Ga4SnO8 (C2/m, monoclinic) by MACE-MPA-0 (machine-learned potential) => lowest zone-centre optic mode frequency (negative when imaginary) 95.30 1/cm
YPdAl (P-62m), on the lattice of YCuAl by DFT-LDA => calculated band-gap energy 0.00 eV
WTiSe2Te2 (P3m1, trigonal) by PBE+D3(BJ) => crystal density 7.938 g/cm³, mean NN distance 2.607 Å, a-axis length 3.446 Å, unit-cell parameter c 13.12 Å, average of the 6 shortest interatomic distances from the Ti site 2.647 Å
ScAg2 (I4/mmm, tetragonal), +0.5% uniaxial strain along [110] by PET-OMat-S (machine-learned potential) => lowest zone-centre optic mode frequency (negative when imaginary) 116.0 1/cm